Computed values

monoclinic HfO2 (space group P21/c), interstitial W, charge -1, spin 1/2, about C1 symmetry, nucleus: Hf with 7 O at 2.04 to 2.23 Å, 5.24 Å from the atom with the most spin
functional: DD-PBE0 on HSE06 geometries
net spin on the atom (in its Voronoi cell): 0.010 electrons

the aqueous conversion of [WO3(OH)]⁻ (tetrahedral, singlet) to [WO2(OH)3]⁻ (trigonal bipyramidal, singlet), balanced by liquid water
functional: ωB97M-V/SMD//B3LYP-D4 with no outer waters
remark: not checked against measurements
standard Gibbs energy change at 25 °C: 18.7 kJ/mol

isolated Cu atom adsorbed on Ta(110) covered by two pseudomorphic Nb overlayers
functional: RPBE
remark: the same calculation in r2SCAN+rVV10 missed its lab check on metal adatoms; the added element's arrangement is assumed
adsorption energy from the free atom (negative if bound): -2.987 eV

freestanding (100)-oriented Hf<sub>0.5</sub>Zr<sub>0.5</sub>O<sub>2</sub> thin film 6 cation layers thick, cut from the ferroelectric orthorhombic Pca2_1 phase, polar axis [001], Hf planes alternating with Zr planes, O → 2 F substitution at a coverage of 1 per 26 Å² on each surface
functional: one-shot HSE06 on r2SCAN+rVV10 orbitals and geometries
remark: not checked against measurements
surface energy (mean of both faces, relative to the crystal and free HF and H2O at 0 K): -0.1 J/m²
energy relative to the bulk monoclinic (P21/c) phase and free HF and H2O at 0 K: 47.6 meV per cation
energy of the crystal that it was cut from relative to the bulk monoclinic (P21/c) phase: 66.1 meV per cation
energy change from the bare film (per O replaced by 2 F, taking up HF and giving off H2O, negative if favorable): -2.422 eV
change in ionisation energy from the bare film (from the bulk band edge, mean of both faces): 0.33 eV

amorphous In-Ga-O with In:Ga = 1:5, Ga atom (neighbours O at 1.86, 1.87 and 1.92 Å; H at 1.53 Å; nearest metal Ga at 2.94 Å; 1.53 Å from the defect) at interstitial H (charge -1; as H on metal; nearest metals Ga at 1.5 Å, Ga at 2.5 Å, In at 2.5 Å, Ga at 3.0 Å and Ga at 3.2 Å)
functional: r2SCAN
remark: such values missed their lab check; a learned potential made the glass; usually not the lowest form at this charge; includes a lasting rearrangement of the glass
quadrupole coupling C_Q of ⁷¹Ga: -33.9 MHz
field-gradient asymmetry η: 0.69

amorphous-phase InGaZnO<sub>4</sub>, In atom (bonded to 6 O at 2.09 to 2.47 Å), quenched structure 5, no defects
functional: LAK on r2SCAN geometries
remark: such values missed their lab check, which had only other elements; a learned potential made the glass
quadrupole coupling C_Q of ¹¹⁵In: 133 MHz

Si(100)-(2×1) passivated with one Cl per dimer atom (two per dimer), etch step (*Ge)(*Si)SiCl2 + Cl(g) → (*Si)SiCl3 + *Ge• (Cl• breaking the Si-Ge back bond, from the Si side; once the site has reacted with 1 Cl2; Ge in place of one of the site's Si neighbours), cell area 1.18 nm²
functional: HSE06-D3(BJ)//r2SCAN+rVV10
remark: this method missed its lab check on barriers; includes the strain of a crowded layer; semilocal DFT tends to lower or remove radicals' barriers; without the halogen atom's spin-orbit coupling
transition-state energy (relative to the separated reactants): -0.20 eV

free pair of neutral germanium and krypton atoms, lowest state found, E(AB) − E(A) − E(B)
functional: scalar-relativistic ωB97M-V
remark: not checked against measurements
interaction energy (0.6 Å apart): 1053.6 eV
interaction energy (0.7 Å apart): 585.6 eV
interaction energy (0.8 Å apart): 343.1 eV
interaction energy (0.9 Å apart): 213.6 eV
interaction energy (1 Å apart): 139.3 eV
interaction energy (1.1 Å apart): 93.36 eV

gas-phase reaction Pb(OMe)4 → PbH(OMe)3 + HCHO
functional: transition-state theory on PBE0-D3(BJ)
remark: not checked against measurements
log10 of the high-pressure rate constant in s⁻¹ (200 °C): -6.7
log10 of the high-pressure rate constant in s⁻¹ (300 °C): -3.2
log10 of the high-pressure rate constant in s⁻¹ (400 °C): -0.7

the reaction Mo(PF3)4* → Mo(PF3)3* + PF3* on Mo(110)
functional: harmonic transition-state theory on optB88-vdW//rev-vdW-DF2
remark: the same calculation in rev-vdW-DF2 missed its lab check on barriers; an earlier saddle may be higher
log10 of the forward rate constant in s⁻¹ (200 °C): 9.0
log10 of the forward rate constant in s⁻¹ (300 °C): 9.6
log10 of the forward rate constant in s⁻¹ (400 °C): 10.1
log10 of the backward rate constant in s⁻¹ (300 °C, per site at unit coverages): 3.1

S-doped GaAs (F-43m, 8.1×10²⁰ cm⁻³, 3.7% of As sites substituted), neutral dopants in a periodic supercell, undoped r2SCAN lattice parameters, without SOC
functional: TASK on r2SCAN geometries
remark: the same calculation in HSE06 missed its lab check
calculated change in the band gap on doping (between the host-like band edges): -0.154 eV

aqueous species Au(NO<sub>3</sub>)(H<sub>2</sub>O)<sub>3</sub>²⁺, square planar, singlet, ligand bound by 1 O; ligand, in any protonation state: nitrate
functional: B3LYP-D4/C-PCM with 12 explicit outer waters
mean bond length from Au to the ligand's O: 2.010 Å
mean bond length from Au to water: 2.002 Å
number of hydrogen bonds donated to the outer waters: 6
number of hydrogen bonds accepted from the outer waters: 2